r2SCAN run on MgPt2 [Cmcm] finished: mean Bader charge (Mg) = 1.64 e, mean Bader charge (Pt) = -0.82 e
r²SCAN+rVV10 run on ZnCu₂Te₃ [Cc] finished: mean Bader charge (Cu) = 0.22 e, mean Bader charge (Zn) = 0.52 e, mean Bader charge (Te) = -0.32 e